* ZnNi12Ge3 in P4/mmm: r2SCAN + spin-orbit coupling MCA constant -0.098 MJ/m³, anisotropy energy E_ani -0.022 meV per magnetic atom
* Rh5Fe4Cr in P4/mmm: r2SCAN + spin-orbit coupling MCA constant 0.097 MJ/m³, anisotropy energy E_ani 0.016 meV per magnetic atom, magnetocrystalline anisotropy field μ₀H_A 0.13 T, dimensionless magnetic hardness (κ) 0.19, theoretical maximum energy product 180 kJ/m³
* Gd2Ge2O7 in C2/m: r2SCAN + spin-orbit coupling MCA constant 0.37 MJ/m³, anisotropy energy E_ani 0.19 meV per magnetic atom
* FeNi5Pt2 in I4/mmm: r2SCAN + spin-orbit coupling MCA constant -1.19 MJ/m³, anisotropy energy E_ani -0.12 meV per magnetic atom